Computed values

HfVO4 [I-4m2, tetragonal] by PBE -> density of electronic states g(E) within roughly 0.2 eV on either side of the Fermi level 0.582 states/eV per atom, spin polarization around the Fermi energy 98.58 %, highest spin magnetic moment among all atomic sites 1.030 Bohr magnetons